Calculated properties

According to HSE06, an O vacancy with added F near the interface of amorphous Al2O3 on amorphous SiO2 (1.7 Å into the amorphous SiO2 from interface 1) (remark: one site in one model; not checked against measurements) has a binding energy (positive if bound) relative to a free F atom (charge +1 before and after) of 6.76 eV, a binding energy (positive if bound) relative to a free F atom (charge 0 before and after) of 3.12 eV, a binding energy (positive if bound) relative to a free F atom (Fermi level at the VBM of amorphous Al2O3) of 3.67 eV and a binding energy (positive if bound) relative to a free F atom (Fermi level at mid-gap of amorphous Al2O3) of 6.38 eV. According to PBE0-D3(BJ)//ωB97X-D3(BJ), the gas-phase loss of neutral pyridine from WOCl4(py) on electron-impact ionization, giving WOCl4⁺ and 2 outgoing electrons (py: pyridine) (remark: not checked against measurements) has a thermochemical threshold energy at 0 K of 11.25 eV. According to ωB97M-V/C-PCM//B3LYP-D4, H3PO4 attack on the Sb-O bond of Sb(OH)2-OSb(OH)2 in water, Sb(OH)2-OSb(OH)2 being a cluster model of the native oxide of an III-V compound of Sb (explicit solvation by 3 further H2O, 1 mol dm⁻³ etchant, by an associative mechanism) (remark: this method missed its lab check) has a Gibbs energy of the reactant complex relative to the separated reactants (25 °C) of 12.2 kJ/mol. According to PBEsol ΔSCF on r²SCAN geometries, a Zr atom (bonded to 7 O at 2.05 to 2.49 Å; 2.3 Å from the defect's centre; 3.0 Å into the orthorhombic Hf0.5Zr0.5O2 from the electrode's outer plane that the polarization points towards) at an O vacancy (2.1 Å into the orthorhombic Hf0.5Zr0.5O2 from the electrode's outer plane that the polarization points towards) in a stack of orthorhombic Hf0.5Zr0.5O2 sandwiched between W(001) electrodes with 6.0 additional O atoms/nm² (remark: atoms' shifts narrowly missed their lab check; one small model of the interface; the stack has a lower, rebuilt form; a final state screened by an electron from the metal, up to 1 eV under the poorly screened one; the oxide's binding energies are probably too high) has a difference of the Zr 3d binding energy from that of gaseous ZrF4 (the solid's counted from the Fermi level, and the gas's from the vacuum level) of -9.50 eV. According to PBEsol ΔSCF on r²SCAN+rVV10 geometries, a Si atom (bonded to N and 3 C) of intact adsorbed SiMe3(NMe2) on bare hexagonal La2O3(0001) (coverage 0.83 per nm²) (remark: not checked against measurements; a little less sure, as it converged slowly) has a core-level Si 2p3/2 binding-energy shift (relative to Si bonded to N and 3 C in gaseous SiMe3(NMe2)) of -0.35 eV. According to HSE06 ΔSCF on r²SCAN+rVV10 geometries, a surface O atom (bonded to 4 Al; level with the adsorbate-free surface's top heavy atom) beside reacted WCl6 (split into Cl5OW (with O from the slab, on Al) and Cl (on Al)) on Al2O3(0001) (α phase, clean surface) (θ = 0.73 nm⁻²) (remark: its lab check passed, but had no case like this; other products may be lower) has a core-level O 1s binding energy (from the vacuum level of the adsorbate-free surface, calibrated to one measured line) of 536.54 eV and a core-level O 1s binding-energy shift (relative to the substrate's own line) of 1.31 eV. According to r2SCAN, Sc on Zr's site next to interstitial H in monoclinic ZrO2 (space group P21/c) (charge 0) (remark: such values missed their lab check, which had only other elements) has an initial-state Zr 3d binding-energy shift from the perfect crystal (one atom 2.9 Å from the defect's centre) of 0.07 eV, an initial-state Zr 3d binding-energy shift from the perfect crystal (one atom 3.3 Å from the defect's centre, the lower in value of 2 sorts there) of -0.05 eV and an initial-state Zr 3d binding-energy shift from the perfect crystal (one atom 3.3 Å from the defect's centre, the higher in value of 2 sorts there) of 0.20 eV. At the r²SCAN+rVV10 with HSE06 band edges level, Sr on the Mo site (Sr_Mo) in 2H-MoTe2 (under the most favourable growth conditions for the dopant, Δμ_Sr = -4.04 eV and Δμ_Mo = -0.92 eV relative to the elemental phases) (remark: not checked against measurements) shows a formation energy with Fermi level at valence band top (charge -1) of 5.34 eV, a formation energy with Fermi level at valence band top (charge -2) of 6.16 eV and a formation energy with Fermi level in mid gap of 4.75 eV. According to RPBE//r²SCAN+rVV10, the reaction La* + 3 Cl* + NH3(g) → La vacancy + LaCl2(NH2)(g) + HCl(g) at a top La atom (originally bonded to 8 Cl) on LaCl3(10-10) facet (cell area 1.96 nm²) (remark: r2SCAN+rVV10 missed its lab check on which materials etch) has an overall reaction energy per atom removed of 3.52 eV. At the r²SCAN+rVV10 level, RuCp2 adsorbed on bare Ru(10-10) (coverage 1.09 per nm², intact) (remark: at best metastable, as a reacted form is lower in r2SCAN+rVV10) shows a shortest bond from adsorbate C to surface Ru of 2.37 Å, a largest change in C-C bond length on adsorption of 0.036 Å and a largest change in Ru-C bond length on adsorption of -0.035 Å. According to r²SCAN on HSE06 geometries, Mn on the Sn site (Mn_Sn) in rutile SnO2 (space group P42/mnm, #136) (charge +1, spin 2, about C2v symmetry, nucleus: Sn with 6 O at 2.06 to 2.09 Å, 3.16 Å from the atom with the most spin, mean of 2 alike) (remark: the isotropic part lacks core polarization) has an isotropic ¹¹⁹Sn hyperfine coupling a of -80.4 MHz and an axial ¹¹⁹Sn hyperfine coupling b (A∥ = a + 2b) of -2.48 MHz. At the LAK on r²SCAN geometries level, an O atom (bonded to 1 In and 3 Zn at 1.98 to 2.28 Å) in a-In-Zn-O (cation ratio In:Zn = 1:3) (pristine structure from quench run 6) (remark: such values missed their lab check; a learned potential made the glass) shows a quadrupole coupling C_Q of ¹⁷O of 2.14 MHz. According to r²SCAN+rVV10, an isolated slab with 6 metal-atom layers built from bulk P42/nmc Hf0.5Zr0.5O2 in the (001) orientation (Miller indices for a 3.6 × 3.6 × 5.2 Å cell, alternating Hf and Zr planes, 1 × (3 O → 2 N) per face per 26 Å² cell) (remark: not checked against measurements; the film left that phase as it relaxed, and what it became depends on the search; the bare film is only metastable) has an energy change from the bare film (per 3 O replaced by 2 N, taking up NH3 and giving off H2O, negative if favorable) of 5.347 eV. According to r2SCAN, Be on the Zn site (Be_Zn) in sphalerite ZnSe has a Bader charge of the Be atom (defect charge 0) of 1.64 e. At the r2SCAN level, Te on the As site next to a vacancy on the Ga sublattice (Te_As–V_Ga) in CuAu-I ordered In0.5Ga0.5As (atomically ordered alloy, global-minimum geometry for each charge state q) (remark: not checked against measurements) shows a transition level above valence band (-1/-2) of 0.21 eV, a pressure coefficient of the transition level's height above the valence band (-1/-2) of -2 meV/GPa and a pressure coefficient of the transition level's depth below the conduction band (-1/-2) of 98 meV/GPa. According to r2SCAN, an O vacancy holding one H (charge 0; as H on metal; the missing O was bonded to 5 Zn; nearest metals Zn at 2.0 Å, Zn at 2.2 Å, Zn at 2.2 Å, Zn at 2.4 Å and Zn at 2.5 Å) in a-Ga-Zn-O (cation ratio Ga:Zn = 1:5) (remark: not checked against measurements; a learned potential made the glass; it may ionize in a larger cell; this form is never the stable one in HSE06) has a standard deviation of the whole ESR pattern from In, Ga and H hyperfine splittings of 3.0 mT, a standard deviation of the whole ESR pattern from In, Ga and H hyperfine splittings (without the nucleus that adds most) of 2.3 mT and a participation ratio of the spin (as a share of a cell of about 150 atoms) of 0.077. At the r²SCAN+rVV10 level, the reaction Al-N + NH3 → Al-NH2 + H-N of one molecule with one Al-N bond in glassy Al3O3N (at a 1.91 Å scissile bond chosen as representative, where the attacked aluminum has 1 O and 3 N ligands and the leaving nitrogen binds 4 Al, its other bonds at 87°, 113° and 114° to this one) (remark: a learned potential made the glass; other bonds change too) shows a zero-point correction to the energy of the molecule beside the bond before it reacts (relative to the free gas and the empty glass) of 0.16 eV. According to optB88-vdW//rev-vdW-DF2, the elementary step SiH4* → SiH3* + H* on the Si termination of tetragonal MoSi2(112) at 6.5 nm⁻² I precoverage (A = 1.24 nm²) (remark: the same calculation in rev-vdW-DF2 missed its lab check on clean surfaces' barriers; the layer has a lower arrangement that the search missed; the surface itself rearranges) has an energy of the transition state relative to the gas-phase reactant of 1.02 eV. According to r2SCAN, an In atom (bonded to 6 O; 3.76 Å from the defect) at an O vacancy (charge +2; the missing O was bonded to 3 In; nearest metals In at 2.1 Å, In at 2.1 Å, In at 2.7 Å, Zn at 3.0 Å and In at 3.8 Å) in a-In-Zn-O (cation ratio In:Zn = 5:1) (remark: not checked against measurements; a learned potential made the glass; without the cell's charged background, about 0.2 eV higher per unit of positive charge; with the core hole its sign may differ) has an initial-state In 1s binding-energy shift (relative to its element's mean in the defect-free film) of -0.04 eV and an initial-state In 1s binding-energy shift (relative to the same atom without the defect) of 0.07 eV. At the r2SCAN level, an In atom (bonded to 5 O; 3.90 Å from the defect) at an O vacancy holding two H (charge 0; as one H on metal and a hydroxyl; the missing O was bonded to 3 In; nearest metals In at 2.0 Å, In at 2.2 Å, In at 2.3 Å, Zn at 3.0 Å and In at 3.2 Å) in non-crystalline InGaZnO4 (remark: such values missed their lab check, which had only other elements; a learned potential made the glass; includes a lasting rearrangement of the glass; the sign means little, as η is near 1) shows a quadrupole coupling C_Q of ¹¹⁵In of 272 MHz and a field-gradient asymmetry η of 0.92. According to HSE06, Ca on the Ga site next to Cl on the O site (Ca_Ga–Cl_O) in β-Ga2O3 (space group C2/m, #12) (charge +1, spin 1/2, on the O site with 3 Ga at a mean 1.91 Å and the Ga site with 6 O at a mean 2.00 Å, about C1 symmetry, nucleus: O with 3 Ga at 1.83 to 1.95 Å, 2.97 Å from the atom with the most spin) has a net p spin on the atom (in its PAW sphere) of 0.023 electrons. At the rev-vdW-DF2 level, an ordered monolayer of the phosphonic acid C12H27O3P (R-PO(OH)2 → RPO3H* + H*, R = dodecyl, H* on a surface anion) on bare GaN(10-10) (2.43 molecules per nm², 2 per cell) (remark: this kind of calculation missed its lab check; such changes were mostly too negative; protons moved, so the layer isn't quite the equation's product) shows a change in work function on coating (the step in the vacuum level, with no band bending) of 0.60 eV. At the RPBE level, a single Al adatom on the Ta(100) surface (remark: the same calculation in r2SCAN+rVV10 missed its lab check on barriers) shows a hopping diffusion barrier in the easiest direction of 1.270 eV and a barrier for exchange with a surface atom of 1.701 eV. At the r2SCAN level, Ir on the Mg site (Ir_Mg) in cubic ordered Mg0.125Zn0.875Se (space group F-43m, #216) (ordered alloy) shows a distance from the Ir atom to its nearest neighbour, Se (charge +2) of 2.39 Å, a displacement of the Ir atom from the lattice site (charge +2) of 0.05 Å, a distance from the Ir atom to its nearest neighbour, Se (charge 0) of 2.47 Å, a displacement of the Ir atom from the lattice site (charge 0) of 0.01 Å, a distance from the Ir atom to its nearest neighbour, Se (charge -1) of 2.43 Å and a displacement of the Ir atom from the lattice site (charge -1) of 0.30 Å. At the BEEF-vdW on rev-vdW-DF2 geometries level, an ordered monolayer of the thiol C10H5F17S (R-SH → RS* + ½ H2, R = 1H,1H,2H,2H-perfluorodecyl) on bare WC(0001), ending in W (remark: not checked against measurements; a small difference, which magnifies errors) shows a reaction energy per added molecule (on going from 2.28 to 2.73 per nm², negative if favourable) of -3.3 eV and a reaction energy per added molecule (on going from 2.73 to 3.42 per nm², negative if favourable) of -2.6 eV. At the level of a collision-limit estimate on ωB97M-V//PBE0-D3(BJ), the gas-phase reaction Mn(OAc)2 → Mn(OAc) + OAc (remark: not checked against measurements) shows a log10 of an upper bound on the high-pressure rate constant in s⁻¹ (200 °C) of -34.4, a log10 of an upper bound on the high-pressure rate constant in s⁻¹ (300 °C) of -25.1 and a log10 of an upper bound on the high-pressure rate constant in s⁻¹ (400 °C) of -18.5. At the HSE06 level, a gallium vacancy near the interface of SiO2 with the (1-100) surface of GaN (6.3 Å into the GaN from interface 1, at a site bonded to 4 N, Fermi level at the VBM of GaN, against α-Ga) (remark: one site in one model; a broken-symmetry spin state; a hybrid's energy for a metal is a doubtful reference; not checked against measurements) shows a formation energy (charge +1) of 7.08 eV. At the r²SCAN+rVV10 level, the etch step (*Si)(*SiF)2SiF + H(g) → Si-H-Si, with the radical bridging the two atoms whose bond has parted (H• breaking the Si-Si chain bond) on F-terminated Si(110) (one F per surface Si atom) (in-plane cell area of 1.25 nm²) shows a zero-point correction to the reaction energy (from the separated reactants to the product) of 0.16 eV. At the r2SCAN level, an O atom (bonded to 1 In and 2 Ga; to 2 In and 2 Ga without the defect; 2.35 Å from the defect) at an O vacancy (charge +2; the missing O was bonded to 1 In, 1 Ga and 1 Zn; nearest metals Ga at 2.1 Å, Zn at 2.1 Å, In at 2.2 Å, Ga at 3.1 Å and Ga at 3.3 Å) in a-In–Ga–Zn–O with cation ratio In:Ga:Zn = 3:2:1 (remark: such values missed their lab check; a learned potential made the glass) shows a quadrupole coupling C_Q of ¹⁷O of 3.85 MHz and a field-gradient asymmetry η of 0.63. At the RPBE//rev-vdW-DF2 level, Al(CH3)3 on Mo(110) with 14.3 preadsorbed Al atoms per nm² (A = 1.12 nm²) (remark: the same calculation in rev-vdW-DF2 missed its lab check on clean surfaces; an adsorbed state may be short-lived) shows an adsorption energy (negative if bound) of 0.15 eV and a change in adsorption energy from the clean surface (positive if weaker) of 0.71 eV. According to LAK ΔSCF on r²SCAN geometries, an O atom (of a hydroxyl; neighbours Ga at 1.93 Å (which has 5 O), Zn at 2.18 Å (5 O), Zn at 2.24 Å (5 O); H at 0.971 Å; 0.97 Å from the defect) at interstitial H (charge +1; as a hydroxyl; nearest metals Ga at 2.3 Å, Zn at 2.6 Å, Zn at 2.6 Å, Ga at 3.0 Å and Zn at 3.3 Å) in a-Ga-Zn-O (cation ratio Ga:Zn = 2:1) (remark: a learned potential made the glass; without the cell's charged background, about 0.2 eV higher per unit of positive charge) has a core-level O 1s binding-energy shift (relative to its element's mean in the defect-free film) of 1.75 eV. According to LAK on r²SCAN geometries, a Ga atom (bonded to 4 O at 1.83 to 1.89 Å) (the 3rd highest in coupling of 3 such) in a-Ga-Zn-O (cation ratio Ga:Zn = 1:1) (pristine structure from quench run 7) (remark: such values missed their lab check; a learned potential made the glass) has a quadrupole coupling C_Q of ⁷¹Ga of 14.8 MHz.